LaThAs2 (space group R-3m), spin-orbit: if heavy by the bands' velocities (r²SCAN, with PBEsol's spin-orbit correction) -> plasma energy in r2SCAN 4.21 eV
W2ReTc (space group Fm-3m), (211) surface by PBEsol -> work function 4.56 eV
CaTa2O6 (space group P-31m) by r2SCAN -> electronic permittivity 3.97, lowest optical vibration at Γ -30 cm⁻¹, highest vibration at Γ, with the longitudinal shift 759 cm⁻¹
ZnGeN2 (space group I-42d) by r2SCAN -> density 6.09 g/cm³, cohesive energy 4.06 eV/atom
Na2Si2O5 (space group P21/c) by r²SCAN, of the electrons alone, at long wavelengths -> birefringence 0.009, refractive index 1.502 [observed: refractive index 1.51 (monoclinic, at 589 nm, middle principal value)]
LiN2 (space group R-3m) by vdW-DF3-opt2 -> density 2.08 g/cm³, energy above competing phases -51 meV/atom, states at Fermi level 0.36 per eV per atom
NiPtRh2O6 (space group R3), temperature: 300 by Boltzmann equation in r²SCAN+U (remark: without scattering by spins) -> mean lattice thermal conductivity in r2SCAN+U at 300 K 36.6 W/(m K), lattice thermal conductivity in its worst direction at 300 K by the Boltzmann equation in r2SCAN+U 35.22 W/(m K), ratio of the best direction's lattice thermal conductivity to the worst's at 300 K by the Boltzmann equation in r2SCAN+U 1.06
Pb5Bi4Ge2Te13 (space group P-1) by HSE06 -> computed band gap 0.97 eV
La3MgBi5 (space group P63/mcm) by r2SCAN -> shear modulus 13.4 GPa, Young's modulus 37 GPa
Re3OsO (space group P-3m1) by r2SCAN -> density 18.61 g/cm³, energy above competing phases 21 meV/atom, cohesive energy 7.24 eV/atom, states at Fermi level 0.39 per eV per atom
Rb2Pt (space group Fm-3m) by r2SCAN -> shear modulus 6 GPa, Young's modulus 17 GPa
YZr5N4 (space group C2/m) by r2SCAN -> phonon-limited resistivity at 300 K along the best direction in r2SCAN, with any correction for spin-orbit coupling 29.33 μΩ cm